With DFT-r2SCAN, we obtain for Zn4Ga (C2/m) a volume per atom of 15.3 Å^3/atom.
Calculations on Tl2UCl4F2 (No. 12) with r²SCAN+rVV10 yield a volume per atom of 25.3 Å^3/atom.
With DFT-r2SCAN, we obtain for LaNiGa2 (No. 166) a volume per atom of 20.0 Å^3/atom.
With DFT-r2SCAN, we obtain for Hf3Cu2Zn7 (R-3m) a volume per atom of 15.2 Å^3/atom.
Calculations on Rb3PaSe8 (I-42m) with r²SCAN+rVV10 yield a volume per atom of 32.9 Å^3/atom.
With DFT-r2SCAN, we obtain for SrIn6Sn (No. 65) a volume per atom of 27.6 Å^3/atom.
Calculations on HfRuGa5 (P4/mmm) with DFT-r2SCAN yield a volume per atom of 16.7 Å^3/atom.
Calculations on MgNbMoO6 (No. 102) with r²SCAN+U yield a volume per atom of 11.2 Å^3/atom.